DFT results

| Crystal | Space group | Case | Theory | Result |
|---|---|---|---|---|
| Sc2PdAg | #123 | - | rVV10 | DOS near EF (about ±0.2 eV) 0.914 states/eV per atom; ⟨vF⟩ 4.253 10⁵ m/s |
| CaLa | #187 | - | DFT (LDA) | DOS near EF (about ±0.2 eV) 1.445 states/eV per atom; ⟨vF⟩ 2.594 10⁵ m/s |
| ScAuC2 | #38 | - | DFT-PBEsol | DOS near EF (about ±0.2 eV) 0.360 states/eV per atom; ⟨vF⟩ 4.018 10⁵ m/s; intraband plasma frequency ωp (isotropic average) 3.699 eV; (ρλ)_avg over directions 16.91 10⁻¹⁶ Ω m² |
| LaYInAl | F-43m | on the lattice of LaYInZn | MS2 | DOS near EF (about ±0.2 eV) 0.421 states/eV per atom; ⟨vF⟩ 4.843 10⁵ m/s |